Simulation summary

Formula	Symmetry	Functional	Product of λ and the phonons' mean square energy in r2SCAN [meV²]	Logarithmic mean energy of the phonons that couple in r2SCAN [meV]
Zr6TiN6H2	R3m	r²SCAN	574	30.8
Tb5PbTe5	C2/m	r²SCAN	29	10.7
Pd3NiSi4	P2_1/m	r²SCAN	188	18.0
Sc6N5	C2/m	r²SCAN	467	45.8